Computed values

crystal  symmetry  system  functional  remark  result
HfTiFe8Zn2  P-4m2  SL with (m, n) = (1, 1)  DFT (PBEsol)  doubtful  ρ_calc 9.102 g cm⁻³; ⟨dNN⟩ 2.450 angstrom; cell length a 4.698 angstrom; c lattice constant 6.645 angstrom; mean nearest-neighbour (NN) distance of titanium for a coordination number of 16 2.771 angstrom; mean nearest-neighbour (NN) distance of hafnium for a coordination number of 16 2.802 angstrom
NaLiLaBiSe4  Pm  SL with (m, n) = (2, 2)  HSE06 hybrid DFT  -  ρ_calc 5.466 g cm⁻³; ⟨dNN⟩ 2.933 angstrom; cell length a 7.215 angstrom; b lattice parameter 4.237 angstrom; c lattice constant 13.95 angstrom; angle β between the conventional lattice vectors a and c 98.88 degrees
WMoAsPBr2  P3m1  SL with (m, n) = (1, 1)  r²SCAN+D3(BJ)  -  ρ_calc 7.643 g cm⁻³; ⟨dNN⟩ 2.530 angstrom; cell length a 3.254 angstrom; c lattice constant 12.93 angstrom; mean nearest-neighbour (NN) distance of arsenic for a coordination number of 3 2.538 angstrom; mean nearest-neighbour (NN) distance of phosphorus for a coordination number of 3 2.453 angstrom
BaSrMg2O8  C2  SL with (m, n) = (1, 1)  HSE06 hybrid DFT  -  ρ_calc 4.313 g cm⁻³; ⟨dNN⟩ 1.756 angstrom; cell length a 6.546 angstrom; b lattice parameter 3.884 angstrom; c lattice constant 12.17 angstrom; angle β between the conventional lattice vectors a and c 92.45 degrees
ordered Pt3Al0.5Ga0.5  R-3m  SL with (m, n) = (2, 2)  r2SCAN meta-GGA  -  ρ_calc 17.72 g cm⁻³; ⟨dNN⟩ 2.742 angstrom; cell length a 5.518 angstrom; c lattice constant 27.02 angstrom; mean nearest-neighbour (NN) distance of aluminum for a coordination number of 12 2.750 angstrom; mean nearest-neighbour (NN) distance of gallium for a coordination number of 12 2.767 angstrom
Ni6SnSb  Fm-3m  SL with (m, n) = (1, 1)  r2SCAN meta-GGA  -  ρ_calc 9.792 g cm⁻³; ⟨dNN⟩ 2.609 angstrom; cell length a 7.380 angstrom; mean nearest-neighbour (NN) distance of tin for a coordination number of 12 2.609 angstrom; mean nearest-neighbour (NN) distance of antimony for a coordination number of 12 2.609 angstrom
Sc2SnS  R-3m  -  DFT (PBEsol)  -  ρ_calc 4.987 g cm⁻³; ⟨dNN⟩ 2.639 angstrom; cell length a 3.543 angstrom; c lattice constant 22.12 angstrom; mean nearest-neighbour (NN) distance of tin for a coordination number of 6 3.027 angstrom
Sc2Ni8ZnAu  P-4m2  SL with (m, n) = (1, 1)  r2SCAN meta-GGA  -  ρ_calc 8.972 g cm⁻³; ⟨dNN⟩ 2.492 angstrom; cell length a 4.754 angstrom; c lattice constant 6.729 angstrom; mean nearest-neighbour (NN) distance of zinc for a coordination number of 16 2.807 angstrom; mean nearest-neighbour (NN) distance of gold for a coordination number of 16 2.830 angstrom